Computed values

Formula, Symmetry, Method, Remark, Heat of formation [eV per atom]
Ga2S2Te, Cc, r2SCAN, -, -0.66
ordered Sc0.5Ga0.5N, R-3m, GAM, doubtful: it includes the strain energy of another functional's geometry, -0.44
SiC2N4, Pn-3m, HSE06, doubtful: two programs disagree under PBEsol, -0.23
ScIrGa, Pnma, PET-MAD-S 1.6 (machine-learned potential), -, -0.94